DFT results

compound; symmetry; system; functional; third- to second-order force ratio F3/F2 in percent at classical thermal displacements; 4ph percentage of the scattering rate of heat-carrying modes; tunnelling contribution as a percentage of thermal conductivity
RbNdO2; R-3m; at 600 K; DFT-r2SCAN; 28; 22; 10
MgWO4; Pbcn; at 300 K; DFT-r2SCAN; 14; 4; 7
ZnGa2Se3S; P1; T/K = 600; DFT-r2SCAN; 26; 13; 2
potassium yttrium tungstate (KYW2O8); C2/c; T/K = 600; DFT-r2SCAN; 20; 17; 33